Computed values

With DD-PBE0 on HSE06 geometries, we obtain for the Cl–C complex (Cl_O–C_O) in β-gallium sesquioxide in C2/m, #12 (charge 0, spin 1/2, on the O site with 3 Ga at a mean 1.91 Å and the O site with 4 Ga at a mean 2.01 Å, about Cs symmetry, nucleus: Ga with 4 O at 1.95 to 2.14 Å, 1 C at 1.97 Å and 1 Cl at 2.48 Å, 1.97 Å from the atom with the most spin, mean of 2 alike) (remark: this charge is never the stable one; the isotropic part lacks core polarization) a ⁶⁹Ga isotropic hyperfine coupling of -92.0 MHz and an axial hyperfine coupling constant b of ⁶⁹Ga (with A∥ = a + 2b) of 4.84 MHz.
With rev-vdW-DF2 + harmonic transition-state theory, we obtain for penetration of atomic hydrogen into the aluminum-terminated (100) surface of NiAl (1.5 H atoms/nm², from its most stable site on the surface to that up to 2.15 Å deep, no tunneling) (remark: not checked against measurements) a base-10 logarithm of the rate constant in s⁻¹ at 200 °C of -1.7, a base-10 logarithm of the rate constant in s⁻¹ at 300 °C of 0.8 and a base-10 logarithm of the rate constant in s⁻¹ at 400 °C of 2.6.
With hybrid DFT (HSE06), we obtain for a vacancy of P next to interstitial H in zinc-blende GaP in F-43m (charge -1, spin 1/2, about Cs symmetry, nucleus: P with 4 Ga at 2.35 to 2.39 Å, 2.39 Å from the atom with the most spin, mean of 2 alike) a N↑ − N↓ in the atom's Voronoi cell of 0.052 electrons, an atomic s spin population ρs (PAW sphere) of 0.005 electrons, a l = 1 component of the spin population in the atom's PAW sphere of 0.020 electrons and a d-orbital spin population in the atom's PAW sphere of 0.003 electrons.
With harmonic transition-state theory on RPBE//rev-vdW-DF2, we obtain for the reaction SiH2I2* → SiHI2* + H* on Si-terminated MnP-type RhSi(011) (axes b < a < c) precovered with 4.4 CH2CHCH2 per nm² (1.58 nm² cell) (remark: the layer rearranges into a higher form than its reference, and a lower one may exist; the barrier may be too low, as DFT didn't follow the whole path) a log10(k_rev/s⁻¹) at 300 °C, per site at unit coverages of -1.8.